According to DFT (PBEsol), ordered BeSn0.5Si0.5P2 (I-4) has a volume of 18 Å³ per atom.
At the TASK level, ordered Mg0.5Cd0.25Zn0.25Te (P-4m2) (+3% biaxial strain in the (110) plane) shows a calculated smallest direct gap of 2.748 eV.
At the r2SCAN+rVV10 level, ordered Sn0.25Si0.375Ge0.375 (Pm) (+2% uniaxial strain along [001]) shows a calculated band gap of 0.0 eV.
According to DFT (PBEsol), MgHg4S5 (I-4m2) has a formation energy of -0.4 eV per atom.
At the hybrid DFT (HSE06) level, InAu2Sb (Pm) (+1.5% uniaxial strain along [010], other dimensions held) (remark: doubtful: it relaxed to a cell whose proportions differ from the given one's by over 8%) shows a lowest optical phonon at the zone centre (negative if imaginary) of 38.43 cm⁻¹.
According to rVV10, ordered CuSn0.5Si0.5O3 (Pmm2) (remark: not the ground state) has a net magnetic moment of 0.2 μB per atom.
According to DFT (r2SCAN), CaInGe (P63/mmc) has a formation energy of -0.4 eV per atom.
At the DFT (PBEsol) level, Sc5InAlN7 (R3m) shows a lowest optical phonon at the zone centre (negative if imaginary) of 82.87 cm⁻¹.